| Formula | Space group | Theory | Bulk modulus B_0 [GPa] |
|---|---|---|---|
| rhombohedral Al2Mg3Se6 | R3 | r²SCAN+rVV10 | 37 |
| CuAg9 | C2/m | DFT-r2SCAN | 107 |
| monoclinic NaSe6Sn3 | P2_1/m | DFT-r2SCAN | 19 |
| tetragonal MoNi9Zn2 | P4/mmm | DFT-r2SCAN | 211 |
| monoclinic C5TaTi5 | C2/m | DFT-PBEsol | 243 |
| orthorhombic SSe2Sm2 | Pnma | r²SCAN+rVV10 | 79 |
| orthorhombic Bi2Pb2Pr5 | Cmce | DFT-r2SCAN | 52 |
| rhombohedral AgPd8Se15 | R3 | r²SCAN+rVV10 | 97 |